Computed values

* rhombohedral RuBO<sub>3</sub> [R-3c], (10-14) surface plane, on: cation: r²SCAN E<sub>ads</sub> (H<sub>2</sub>O, metal/metalloid ion site) -1.52 eV, E<sub>ads</sub> (NH<sub>3</sub>, metal/metalloid ion site) -2.01 eV, ΔΔE_ads(H<sub>2</sub>O − NH<sub>3</sub>) at a metal/metalloid ion site 0.49 eV
* monoclinic Mo<sub>5</sub>TaN<sub>9</sub> [Cm], neutral N vacancy defect (Vac<sub>N</sub>): r²SCAN E<sub>vac</sub> (most electronegative element) 1.33 eV, vacancy-induced change in total magnetic moment 0.00 μ_B
* triclinic CaBaLi<sub>3</sub>PN<sub>4</sub> [P-1]: r²SCAN heat of formation -1.00 eV/atom
* tetragonal Ta<sub>2</sub>RuO<sub>6</sub> [P4<sub>2</sub>/mnm]: r²SCAN volumetric mass density 8.96 g/cm^3, E<sub>compound</sub> − E<sub>competing</sub> phases 80 meV atom⁻¹, cohesive energy (E<sub>coh</sub>) 6.88 eV/atom
* triclinic ordered Mg<sub>0.25</sub>Cd<sub>0.5</sub>Zn<sub>0.25</sub>GeN<sub>2</sub> [P1], (010) surface plane, against: water: band alignment (HSE06, as a correction to r2SCAN+rVV10) (remark: about 0.5 eV more on a face of like energy) HSE06 driving force for water oxidation at pH 7 1.04 eV
* Cu2BeGeSe4 [I-4]: r²SCAN heat of formation -0.46 eV/atom
* monoclinic CoNi<sub>2</sub>NaO<sub>6</sub> [P2/m]: r2SCAN+U+rVV10 net spin moment 0.00 μB/atom
* Pd5Hg [C2/m]: LDA heat of formation -0.10 eV/atom
* HfRe [Pm-3m], (211) surface: GGA-PBEsol surface energy γ 3.06 J/m^2
* Ca2MnIr2 [Immm]: r²SCAN volume 20.6 A^3/atom
* rhombohedral Si<sub>2</sub>O<sub>3</sub> [R32]: r2SCAN+rVV10 volume 15.0 A^3/atom
* cubic AlZnAu [F-43m], H interstitial defect (H<sub>i</sub>): r²SCAN (remark: sensitive to the k-mesh) binding energy of an extra hydrogen atom to the host lattice -0.91 eV
* tetragonal Au<sub>2</sub>BaO<sub>4</sub> [I4<sub>1</sub>/a]: r²SCAN volumetric mass density 9.18 g/cm^3, E<sub>compound</sub> − E<sub>competing</sub> phases -226 meV atom⁻¹, cohesive energy (E<sub>coh</sub>) 4.07 eV/atom
* trigonal Co<sub>2</sub>TiO<sub>6</sub>Te [P-3]: r2SCAN+U+rVV10 compression modulus 61 GPa
* hexagonal Ga<sub>3</sub>CdAs<sub>3</sub>Te [P6<sub>3</sub>mc], (10-10) surface plane, against: TiO2: HSE06, as a correction to r2SCAN ionisation potential at the HSE06 level 5.15 eV, electron affinity χ calculated with HSE06 4.17 eV
* trigonal Hf<sub>2</sub>Tl<sub>3</sub>BBi<sub>2</sub> [P-3m1]: r2SCAN+rVV10 heat of formation -0.28 eV/atom